Relaxed structures from a DFT study of the reaction CH4* → CH3* + H* on Si-terminated NbSi2(10-12) precovered with 3.9 Cl per nm²

They can include metastable forms and reference structures, such as a clean host or a free molecule. Learned potentials proposed many of the starting structures, and made any amorphous part.

A slab (Cl6Nb27Si60), relaxed in rev-vdW-DF2 with the first 45 atoms held:
93
Lattice="14.3393 0 0 -4.658 10.7008 0 0 0 25" pbc="T T F"
Si 10.837 1.617 6
Si 6.56 2.243 6.037
Si -0.275 5.184 6
Si 9.787 5.81 6.037
Si 2.952 8.751 6
Si -1.325 9.377 6.037
Si 13.782 0.504 6.487
Si 2.67 4.071 6.487
Si 5.897 7.638 6.487
Nb 8.364 0.541 6.881
Si 4.105 1.081 6.863
Nb 11.592 4.108 6.881
Si 7.332 4.648 6.863
Nb 0.479 7.674 6.881
Si 10.559 8.215 6.863
Nb 0.284 2.986 7.313
Nb 3.511 6.553 7.313
Nb 6.738 10.12 7.313
Nb 1.702 0.082 7.744
Nb 4.929 3.648 7.744
Nb 8.156 7.215 7.744
Si 9.119 3.031 7.763
Si -1.993 6.598 7.763
Si 1.234 10.165 7.763
Si 12.238 1.901 8.138
Si 1.126 5.468 8.138
Si 4.353 9.035 8.138
Si 6.803 2.023 8.588
Si 2.526 2.649 8.626
Si 10.03 5.59 8.588
Si 5.753 6.216 8.626
Si -1.082 9.157 8.588
Si 8.981 9.783 8.626
Si 9.748 0.911 9.076
Si -1.364 4.478 9.076
Si 1.863 8.045 9.076
Nb 4.331 0.947 9.47
Si 0.071 1.487 9.451
Nb 7.558 4.514 9.47
Si 3.298 5.054 9.451
Nb 10.785 8.081 9.47
Si 6.525 8.621 9.451
Nb 10.589 3.393 9.901
Nb -0.523 6.96 9.901
Nb 2.704 10.526 9.901
Nb 12.01 0.505 10.297
Si 5.095 3.441 10.309
Nb 0.896 4.061 10.292
Si 8.311 6.988 10.313
Nb 4.119 7.628 10.303
Si -2.789 10.571 10.324
Si 8.23 2.294 10.711
Si 11.442 5.87 10.699
Si 0.339 9.426 10.71
Si 12.834 3.07 11.146
Si 5.963 6.013 11.227
Si 1.722 6.627 11.151
Si 9.147 9.556 11.238
Si 4.955 10.196 11.152
Si 2.696 2.428 11.254
Si 5.728 1.328 11.733
Si 8.95 4.926 11.72
Si -2.173 8.461 11.741
Nb 0.274 1.401 11.996
Nb 3.531 4.963 12.014
Nb 6.76 8.508 12.02
Si 10.446 1.86 12.201
Si -0.65 5.422 12.171
Si 2.614 8.988 12.173
Nb 3.355 0.22 12.429
Nb 6.586 3.8 12.387
Nb 9.784 7.356 12.412
Nb 11.208 4.377 12.821
Si 12.251 0.283 12.912
Nb 7.978 0.838 12.871
Si 1.095 3.794 12.936
Nb 0.081 7.96 12.867
Si 4.408 7.356 12.952
Si 4.245 2.772 13.123
Si -3.68 9.915 13.123
Si 7.353 6.218 13.228
Si 8.851 3.195 13.52
Si 1.763 6.153 13.545
Si -2.241 6.672 13.482
Si 5.035 9.747 13.544
Si 1.015 10.251 13.477
Si 12.978 2.638 13.726
Cl 9.793 8.71 14.745
Cl 3.367 1.563 14.752
Cl 6.691 0.491 15.163
Cl 10 4.044 15.166
Cl -1.215 7.627 15.151
Cl -0.994 2.287 15.784
